Within r2SCAN, ordered Fe3Sn0.5Ge0.5 in P-6m2 is found to have a magnetic moment per atom of 1.97 μB/atom.
CaCo7Si3 in P4/nmm was studied in r2SCAN (remark: the magnetic order is undecided), where its magnetic moment per atom equals 0.81 μB/atom.
Within HSE06, Gd3O(CO3)3(OH) in P31c (remark: the magnetic order is undecided) is found to have a magnetic moment per atom of 0.00 μB/atom.
Within r2SCAN+rVV10, La2AsN in R-3m is found to have a magnetic moment per atom of 0.00 μB/atom.